DFT results

HISS predicts that the (112̄0) face of Sc₂In₃N₅ (scandium indium nitride) (space group R3m, no. 160) (7.0 Å film) has an IP of 5.39 eV.